compound, space group, theory, result, experimental value
orthorhombic silver chromate, -, r2SCAN, ρ_calc 5.75 g/cm3; ΔE vs. competing phases -54 meV/atom; atomisation energy per atom 4.10 eV per atom, density 5.62 g/cm³ (298 K)
EuHfSbO6, P312, r2SCAN, atomic volume 14 Å³/atom, -
TiZr7Ca8F48, Fm-3m, PBE0, ΔH_f -4.0 eV per atom, -
Cr5TlTe8, C2/m, PBE, atomic volume 27 Å³/atom, -